Computed values

Crystal	System	Theory	Remark	Minimum bond length from adsorbed-species nickel to surface silicon [Å]	Minimum Ni(ads)-Ni(surf) bond distance [Å]	Minimum bond length from adsorbed-species nitrogen to surface silicon [Å]	Longest intra-adsorbate C-C bond length [Å]	max. Ni-N bond length (adsorbate) [Å]	max. C-N bond length (adsorbate) [Å]
Ni(iPr-amd)2 adsorbed on Ni/Si-terminated NiSi(111) precovered with 3.9 Cl per nm²	1.54 nm² cell, iPr-amd: N,N'-diisopropylacetamidinate	rev-vdW-DF2	the surface itself rearranges; the layer rearranges into a higher form than its reference, and a lower one may exist; an adsorbed state may be short-lived; the search may have missed a lower arrangement of the layer	2.21	2.49	1.86	1.54	2.07	1.51